Computed values

Within r2SCAN+D3(BJ), C14N2H6TeSe in #1 is found to have a density of 2.343 g/cm³, a mean distance to the nearest neighbour of 1.267 Å, a lattice constant a of 4.642 Å, a lattice constant b of 6.981 Å, a lattice constant c of 9.416 Å and a mean distance from the Te site to its 2 nearest neighbours of 2.100 Å.
Within HSE06+D3(BJ), SeTe in #12 ((001)-plane biaxial strain: +1%) is found to have a theoretical band gap of 0.00 eV. Experimentally, unstrained Se0.5Te0.5 (alloy, P3121) has an optical gap of 0.75 eV (approximate, nominal composition, optical absorption).
Within PET-OMAD-S (machine-learned potential), KAgC2N2 in R-3m (-2% uniaxial strain along [1-100]) is found to have an energy relative to the unstrained cell of 0.343 meV/atom and a uniaxial stress, positive in tension of -0.213 GPa.
HfTiNi2Ge4 in #99 was studied in MACE-MPA-0 (machine-learned potential), where its volume equals 15.5 Å³ per atom.
X2-Y2SiO5 ((010)-plane biaxial strain: +1%) was studied in DFT (r2SCAN), where its energy relative to the unstrained cell equals 1.881 meV/atom and its mean in-plane stress, positive in tension equals 2.519 GPa.
Within hybrid DFT (HSE06), CrPt2In in P4/mmm (+2.4% biaxial strain in the (001) plane) (remark: doubtful: the run may have ended in a false, metastable or unconverged electronic or spin state) is found to have a net magnetic moment of 0.02 μB per atom.
Sn3SSe3Te2 in #156 was studied in rev-vdW-DF2, where its formation energy equals -0.25 eV per atom.
Within DFT (r2SCAN), HfTa2SiC4 in #156 is found to have a density of 9.469 g/cm³, a mean distance to the nearest neighbour of 2.013 Å, a lattice constant a of 3.358 Å, a lattice constant c of 11.07 Å and a mean distance from the Hf site to its 4 nearest neighbours of 2.140 Å.
Pd5AuAgIn5 in #8 was studied in DFT (LDA) (remark: doubtful: it includes the strain energy of another functional's geometry), where its formation energy equals -0.34 eV per atom.
Within WC, Zr2NbNi4Si4 in #44 is found to have a density of states within about 0.4 eV of the Fermi level of 0.520 states/eV per atom.
CdHgSSe in #46 ((001)-plane biaxial strain: +3%) was studied in DFT (r2SCAN), where its theoretical band gap equals 0.16 eV.
Within hybrid DFT (HSE06), ZnRhH6 in R-3 is found to have a density of states within about 0.2 eV of the Fermi level of 0.070 states/eV per atom.
Within DFT (LDA), URhSn in #189 (remark: doubtful: it includes the strain energy of another functional's geometry) is found to have a formation energy of -0.32 eV per atom.
Ag2Zn5Al in Pbam was studied in DFT-PBEsol, where its density of states within about 0.4 eV of the Fermi level equals 0.315 states/eV per atom.
MgHg5Te6 in #156 was studied in M06-SX, where its theoretical smallest direct gap equals 0.411 eV.
Within DFT-PBEsol, ordered Sn0.4375Ge0.4375Si0.125 in #156 (-3% biaxial strain in (10-10), no Poisson relaxation) is found to have an energy relative to the unstrained cell of 23.70 meV/atom and a mean in-plane stress, positive in tension of -4.745 GPa.